Task: estimate the r²SCAN+rVV10 result for HfO₂ with the monoclinic P21/c structure, Mn acceptors on 6.25% of the cation sublattice, O-site vacancies (3.12%) providing charge compensation (fully relaxed, single Hf₃₀Mn₂O₆₂ SQS).
Answer: average QTAIM atomic charge of Mn 1.52 e, average QTAIM atomic charge of Hf 2.72 e and average QTAIM atomic charge of O -1.36 e